compound, symmetry, functional, "lowest vibrational frequency across q = 0 optical modes and modes at cell-doubling wavevectors, calculated with r2SCAN+U [cm⁻¹]"
BaLa4Cu4FeO13, P4/m, r2SCAN+U, -482